DFT results

At the LAK on r2SCAN geometries level, an In atom (bonded to 6 O; 2.56 Å from the defect) at interstitial H (charge -1; as a hydroxyl; nearest metals Zn at 2.4 Å, Zn at 2.5 Å, In at 2.6 Å, Zn at 3.0 Å and Ga at 3.4 Å) in non-crystalline InGaZnO₄ (remark: such values missed their lab check, which had only other elements; a learned potential made the glass; metals trap two of the electrons, and in HSE06 such forms are almost never as stable as charge +1) shows a ¹¹⁵In quadrupolar coupling constant C_Q of -200 MHz.